LDA predicts that rhombohedral Ni2Se3 in No. 166 (remark: doubtful: it includes the strain energy of another functional's geometry) has a heat of formation of -0.20 eV atom⁻¹. PET-MAD-S 1.6 (machine-learned potential) predicts that TiSe2 in P63/mmc (remark: doubtful: it includes the strain energy of another functional's geometry) has a heat of formation of -1.17 eV atom⁻¹. RPA@r2SCAN gives NbHfSTe3 in P3m1 a heat of formation of -0.81 eV atom⁻¹. LDA gives tetragonal SrAg6As2 in No. 123 (remark: doubtful: it includes the strain energy of another functional's geometry) a heat of formation of -0.23 eV atom⁻¹. PBEsol gives D019 WCo3 in No. 194 a heat of formation of -0.14 eV atom⁻¹. rVV10 predicts that triclinic C30H20OTe in No. 2 has a heat of formation of -0.06 eV atom⁻¹. In the lab, CuMoO4 (P-1) shows a formation enthalpy of -225 kcal/mol, or -1.63 eV/atom (298 K). HSE06 predicts that monoclinic copper molybdate in No. 15 (remark: doubtful: it includes the strain energy of another functional's geometry) has a heat of formation of -1.54 eV atom⁻¹. LDA predicts that rhombohedral BaIrGa2 in No. 166 (remark: doubtful: it includes the strain energy of another functional's geometry) has a heat of formation of -0.48 eV atom⁻¹. PBEsol+D3(BJ) predicts that monoclinic Ag2CdSiS2Se2 in No. 5 (remark: doubtful: it includes the strain energy of another functional's geometry) has a heat of formation of -0.34 eV atom⁻¹. HSE06 predicts that AlW5 in C2/m has a heat of formation of 0.04 eV atom⁻¹. LDA gives monoclinic Os3Pd4 in No. 12 (remark: doubtful: it includes the strain energy of another functional's geometry) a heat of formation of 0.18 eV atom⁻¹. SevenNet-0 (machine-learned potential) predicts that tetragonal Ni5Cu2Sn in No. 139 has a heat of formation of -0.05 eV atom⁻¹. LDA predicts that monoclinic Ag2ZnSiSe2Te2 in No. 5 (remark: doubtful: it includes the strain energy of another functional's geometry) has a heat of formation of -0.06 eV atom⁻¹. MACE-MPA-0 (machine-learned potential) predicts that tetragonal Ru2CoNiAl4 in No. 99 has a heat of formation of -0.65 eV atom⁻¹. HSE06 predicts that orthorhombic CaNiSi2 in No. 63 has a heat of formation of -0.57 eV atom⁻¹. PBEsol predicts that Cd4Sn3S7 in Imm2 has a heat of formation of -0.51 eV atom⁻¹. r2SCAN gives orthorhombic MgAgCd2Te4 in No. 40 a heat of formation of -0.50 eV atom⁻¹. r2SCAN gives rhombohedral Hf3Zr3PtPd in No. 146 a heat of formation of -0.43 eV atom⁻¹. r2SCAN predicts that hexagonal Ti2S in No. 194 has a heat of formation of -1.11 eV atom⁻¹. MACE-MPA-0 (machine-learned potential) predicts that monoclinic Ga2AlPTe3 in No. 8 has a heat of formation of -0.39 eV atom⁻¹. r2SCAN+D3(BJ)-ATM predicts that triclinic C4H12Br6O4Ta2 in No. 2 has a heat of formation of -0.89 eV atom⁻¹. PBEsol predicts that Mg7Tl in P-6m2 has a heat of formation of -0.03 eV atom⁻¹. As measured, AgGaTe2 (I-42d) has a formation enthalpy of -119.6 kJ/mol (298 K, EMF). PBEsol gives tetragonal silver gallium telluride in No. 140 a heat of formation of -0.02 eV atom⁻¹. TM predicts that Cr8Al in C2/m has a heat of formation of 0.02 eV atom⁻¹. PET-OMAD-S (machine-learned potential) predicts that Sr2IrPt3Tl4 in P-4m2 has a heat of formation of -0.24 eV atom⁻¹. PET-OMat-S (machine-learned potential) predicts that tetragonal lithium thiophosphate in No. 121 has a heat of formation of -0.95 eV atom⁻¹. MACE-MPA-0 (machine-learned potential) gives orthorhombic Au2Pd3NiIn2 in No. 38 a heat of formation of -0.27 eV atom⁻¹. rVV10 gives monoclinic C2H12Tl2N2 in No. 14 a heat of formation of 0.13 eV atom⁻¹. LDA predicts that Mo3Mn5 in P4/mmm has a heat of formation of 0.15 eV atom⁻¹. As measured, SnS2 (P-3m1) has a formation enthalpy of -0.5307 eV/atom (298 K). r2SCAN gives cubic tin disulfide in No. 227 a heat of formation of -0.50 eV atom⁻¹. MACE-MPA-0 (machine-learned potential) predicts that orthorhombic Hf3Co2Ir2Si5 in No. 25 has a heat of formation of -0.69 eV atom⁻¹. r2SCAN gives orthorhombic Pt2NiAl3 in No. 69 a heat of formation of -0.69 eV atom⁻¹.